DFT results

crystal, space group, theory, computed band gap [eV]
Ga3TlS4, "I422, No. 97", HSE06, 0.89